Computed values

Within r2SCAN-L, Cr2PtRh5 in P4/mmm (far pair) is found to have a DOS near E_F (about ±0.4 eV) of 1.077 states/eV per atom, a spin polarization around the Fermi energy of 29.42 %, a M_tot per cell of 6.788 μB and a maximum local spin moment of 2.383 μB.
Within PBEsol, AuFeHfSi₂ in #119 is found to have a DOS near E_F (about ±0.4 eV) of 0.607 states/eV per atom.
CaAu2Ge2 in I4/mmm was studied in PBEsol, where its DOS near E_F (about ±0.4 eV) equals 0.316 states/eV per atom.
BaCaAu2 in P4/mmm was studied in HSE06, where its DOS near E_F (about ±0.4 eV) equals 0.585 states/eV per atom.
Within r²SCAN, F replacing O (F_O) (6-fold site) in orthorhombic CuLa₂O₄ (1 out of 16) is found to have a DOS near E_F (about ±0.4 eV) of 0.115 states/eV per atom.
Within PBEsol, Sr substituting for Ir in IrO2 in P42/mnm (1 in 8) is found to have a DOS near E_F (about ±0.4 eV) of 0.550 states/eV per atom.
Cu₂Sr₃Ge₃ in #63 was studied in r2SCAN+rVV10, where its DOS near E_F (about ±0.4 eV) equals 0.476 states/eV per atom.
Within SG4, a neutral H interstitial in Ca3Ag2Zn in Cmmm (24-atom cell) is found to have a DOS near E_F (about ±0.4 eV) of 0.655 states/eV per atom.
Zn replacing In (Zn_In) in InAgPdHf in #216 (1 out of 8) was studied in r2SCAN+SOC, where its DOS near E_F (about ±0.4 eV) equals 0.403 states/eV per atom.
Within PBEsol, Nb replacing vanadium (Nb_V) in paramontroseite VO₂ in #62 (1 out of 8) is found to have a DOS near E_F (about ±0.4 eV) of 0.491 states/eV per atom, a spin polarization around the Fermi energy of 90.85 %, a M_tot per cell of 8 μB and a maximum local spin moment of 1.056 μB.
Within SCAN, Ga₂PdPtTi₂ in #187 is found to have a DOS near E_F (about ±0.4 eV) of 0.622 states/eV per atom.
Ge substituting for In in Hf3Fe2In3 in P31m (1 in 9) was studied in PBEsol, where its DOS near E_F (about ±0.4 eV) equals 0.752 states/eV per atom.
A neutral vacant Ca site (Va_Ca) in Ga₂RuCa in #166 (32-atom supercell) was studied in HSE06, where its DOS near E_F (about ±0.4 eV) equals 0.421 states/eV per atom.
zincblende CoN was studied in r²SCAN, where its DOS near E_F (about ±0.4 eV) equals 0.715 states/eV per atom.
Ga replacing In (Ga_In) in InLa₂Ge₂ in #127 (1 out of 6) was studied in HISS, where its DOS near E_F (about ±0.4 eV) equals 0.362 states/eV per atom.
Within r²SCAN, a neutral Ru-on-Pt antisite in HfRuPtSi2 in I-4m2 (45-atom cell) is found to have a DOS near E_F (about ±0.4 eV) of 0.355 states/eV per atom.
Co replacing Pt (Co_Pt) (10-fold site) in Pt₂MoSi₃ in #26 (1 out of 8) was studied in HISS, where its DOS near E_F (about ±0.4 eV) equals 0.133 states/eV per atom.
Bi substituting for Te (site 1 of 3) in a sheet of V2Te3 (5.56% Bi) was studied in optB88-vdW, where its DOS near E_F (about ±0.4 eV) equals 0.633 states/eV per atom.
Pd replacing Pt (Pd_Pt) (site 2 of 3) in Pt₃CoTi₄Si₄ in #6 (1 out of 6) was studied in PBEsol, where its DOS near E_F (about ±0.4 eV) equals 0.581 states/eV per atom.
Within SOGGA, PtLaMg₂ in #63 is found to have a DOS near E_F (about ±0.4 eV) of 0.562 states/eV per atom.
Within TM, a neutral Ge-on-Ni antisite defect (Ge_Ni) (next to 1 Ge, 4 Ni and 5 Si) in Ni₃GeSi₂ in #11 (24-atom supercell) is found to have a DOS near E_F (about ±0.4 eV) of 0.423 states/eV per atom.
AlCoIrTa in #99 was studied in r2SCAN+SOC, where its DOS near E_F (about ±0.4 eV) equals 0.593 states/eV per atom.
Within HSE06, Pt replacing Ni (Pt_Ni) in NiMnN₂ in #122 (1 out of 8) (remark: doubtful: the cells may differ in a second way, such as a distortion that only some of them made, so their differences needn't come from the stated change) is found to have a DOS near E_F (about ±0.4 eV) of 0.392 states/eV per atom.
Se substituting for S in Y4SnN2S in P-6m2 (1 in 4) was studied in PBEsol, where its DOS near E_F (about ±0.4 eV) equals 0.322 states/eV per atom.
A neutral Zn-on-Ti antisite defect (Zn_Ti) in ZnPd₄Ti₄ in #139 (27-atom supercell) was studied in PBEsol, where its DOS near E_F (about ±0.4 eV) equals 0.898 states/eV per atom.
Within revTPSS, a neutral W-on-Al antisite defect (W_Al) (site 3 of 3) in Al₅Ru₆W in #65 (36-atom supercell) is found to have a DOS near E_F (about ±0.4 eV) of 0.424 states/eV per atom.
Within HISS, a neutral native N interstitial (Nᵢ) in Y₈NSe₃S₃ in #166 (30-atom supercell) is found to have a DOS near E_F (about ±0.4 eV) of 0.337 states/eV per atom.
A neutral Sb-on-Pt antisite defect (Sb_Pt) (next to 11 Pt and 1 Sb) in Pt₈Sb in #139 (27-atom supercell) was studied in HSE06, where its DOS near E_F (about ±0.4 eV) equals 0.602 states/eV per atom.
Hf₂S₂SeTe in #6 was studied in rev-vdW-DF2, where its DOS near E_F (about ±0.4 eV) equals 0.165 states/eV per atom.
A neutral native Al interstitial (Alᵢ) in orthorhombic AlPdY (24-atom supercell) was studied in optB88-vdW, where its DOS near E_F (about ±0.4 eV) equals 0.559 states/eV per atom.
ordered La₄Ge₂.₅Sn₀.₅ in #82 was studied in r²SCAN, where its DOS near E_F (about ±0.4 eV) equals 0.410 states/eV per atom.
Within HSE06, Al₂IrCr in #225 is found to have a DOS near E_F (about ±0.4 eV) of 0.236 states/eV per atom, a spin polarization around the Fermi energy of 60.53 % and a maximum local spin moment of 3.436 μB.